Calculations on Ba3NiO4 [R-3c] with r²SCAN yield a lattice constant a of 7.825 Å and a lattice constant c of 16.68 Å.

With optB88-vdW, we obtain for Fe3Pd3PtNi2 [Cm] a theoretical band gap of 0.00 eV.

Calculations on a neutral vacant Al site (VAl) in TaPt6Al [P4/mmm] (pure-element reservoirs, 32-atom supercell) with r²SCAN yield a formation energy of 2.60 eV.

Calculations on the (100) surface of FePt4Ni4 [I4/mmm] (7.8 Å film) with r2SCAN+rVV10 yield a magnetic moment of 0.91 μB/atom.

Calculations on Au4Cu2Zn3 [C2/m] with HSE06 (remark: doubtful: it includes the strain energy of another functional's geometry) yield a formation energy of -0.18 eV/atom.

Calculations on the Sc2RuZn2 (110) surface [I4/mmm] (6.8 Å thick film) with HISS yield a work function of 4.12 eV.

With HSE12s, we obtain for a (10-10) film of Y3RhGa3Sn2 (about 12 Å thick (on the ordered crystal's own axes), with Pb for the outermost Sn) a work function of 3.46 eV.

With OFR2, we obtain for an Ir substitutional (IrNi) in hcp nickel (6.25% Ir substitution) a density of states within about 0.4 eV of the Fermi level of 1.581 states/eV per atom, a spin polarisation near the Fermi level of -61.27 %, a net spin moment of the cell of 10.22 μB and a largest spin moment on one atom of 0.710 μB.